First-principles data

- unsupported 6-cation-layer Hf0.5Zr0.5O2 (001) slab cleaved from the centrosymmetric orthorhombic Pbcn phase, indexed on a 5.0 × 5.7 × 5.2 Å cell, Hf and Zr in alternate planes, with 2 H2O taken up on each face per 28 Å² cell: r²SCAN+rVV10 (remark: not checked against measurements) diagonal component of the surface stress tensor along the 4.95 Å cell edge (tension positive) 0.02 N/m, surface stress perpendicular to the 4.95 Å cell edge (tensile positive) 0.20 N/m, surface shear stress magnitude along the 4.95 Å cell vector 0.02 N/m
- a free-standing (100) film of 6 cation layers cut from polar orthorhombic (Pca21) HfO2, polar axis c, 1×2 cell, bare, doped with 1 La for Hf and 1 interstitial H per 51 Å² cell, dopants in the middle layers: one-shot HSE06 on r²SCAN+rVV10 orbitals and geometries (remark: not checked against measurements; the doped film is only metastable; the k-mesh can miss a band edge) IE (higher-E_vac face) 8.45 eV, ionization potential (IP) at the face with the lower vacuum level 8.32 eV, electron affinity referenced to the higher of the slab's two vacuum levels 2.89 eV, electron affinity of the surface with the lower vacuum level 2.75 eV, computed band gap (counting any surface states) 5.56 eV
- coherent epitaxial film of In0.5Al0.5As on the (001) surface of In0.5Ga0.5As, Al atom (bonded to 4 As at 2.48 Å; 6.6 Å into the In0.5Al0.5As from the interface) in a stack: HSE06 (remark: one small model of the interface; the alloy is an ordered stand-in) Al IAO charge (ground state) 0.34 e
- H-transfer step from adsorbed SiHCH3 to the Cu(111) surface, SiHCH3* → SiCH3* + H*: harmonic transition-state theory on optB88-vdW//rev-vdW-DF2 (remark: the same calculation in rev-vdW-DF2 missed its lab check on barriers) log10 kf(200 °C) in s⁻¹ 11.2, log10 kf(300 °C) in s⁻¹ 11.6, log10 kf(400 °C) in s⁻¹ 11.8, log10 of the reverse rate constant in s⁻¹ at 300 °C, per site at unit coverages 10.7